Computed values

B2GP-PLYP-D3(BJ)//ωB97X-D3(BJ) predicts that the gas-phase dissociative electron attachment e⁻ + n-C4H10 → C2H5⁻ + C2H5 (parent molecule: butane) (remark: not checked against measurements) has a thermochemical onset at 0 K of 3.92 eV.
PBE0-D3(BJ)//ωB97X-D3(BJ) gives the gas-phase dissociative ionization e⁻ + MoO2(NMe2) → MoO2 + NMe2⁺ + 2 e⁻ (remark: not checked against measurements; a ground state's spin is unsure; the ion is taken intact, though it has a lower isomer) a thermochemical onset at 0 K of 12.48 eV.
ωB97M-V//ωB97X-D3(BJ) predicts that the gas-phase dissociative ionization e⁻ + Ru(CO)2(CNMe) → Ru(CO)2⁺ + CNMe + 2 e⁻ (CNMe: methyl isocyanide) (remark: not checked against measurements; unsure, as CCSD(T) disagrees) has a thermochemical onset at 0 K of 8.97 eV.
ωB97M-V//ωB97X-D3(BJ) gives the gas-phase dissociative electron attachment e⁻ + SiCl3(OtBu) → SiCl3⁻ + OtBu (remark: not checked against measurements) a thermochemical onset at 0 K of 2.11 eV.